r2SCAN+rVV10 shifted to the HSE06 gap run on C15H17IO3 (space group P-1, #2) finished: direct absorption onset at α = 1 μm⁻¹ = 4.19 eV, theoretical optical absorption onset relative to Eg = 0.03 eV, direct absorption onset at α = 10 μm⁻¹ = 4.40 eV, absorption coefficient at 589 nm from direct transitions = 0.00 per μm, ideal solar cell efficiency for a 0.5 μm thick absorber with direct absorption only = 0.0 %
r2SCAN+rVV10 shifted to the HSE06 gap run on ordered Ba0.2Sr0.8S (space group Immm, #71) finished: direct absorption onset at α = 1 μm⁻¹ = 3.66 eV, theoretical optical absorption onset relative to Eg = 0.33 eV, direct absorption onset at α = 10 μm⁻¹ = 3.95 eV, absorption coefficient at 589 nm from direct transitions = 0.00 per μm, ideal solar cell efficiency for a 0.5 μm thick absorber with direct absorption only = 0.9 %
r2SCAN+rVV10 shifted to the HSE06 gap run on MgCa5Cl12 (space group C2/m, #12) finished: direct absorption onset at α = 1 μm⁻¹ = 6.93 eV, theoretical optical absorption onset relative to Eg = 0.22 eV, direct absorption onset at α = 10 μm⁻¹ = 7.39 eV, absorption coefficient at 589 nm from direct transitions = 0.00 per μm, ideal solar cell efficiency for a 0.5 μm thick absorber with direct absorption only = 0.0 %
r2SCAN+U shifted to the HSE06 gap run on VMnO4 (space group Imma, #74) finished: direct absorption onset at α = 1 μm⁻¹ = 3.04 eV, theoretical optical absorption onset relative to Eg = 0.23 eV, direct absorption onset at α = 10 μm⁻¹ = 3.40 eV, absorption coefficient at 589 nm from direct transitions = 0.00 per μm, ideal solar cell efficiency for a 0.5 μm thick absorber with direct absorption only = 3.7 %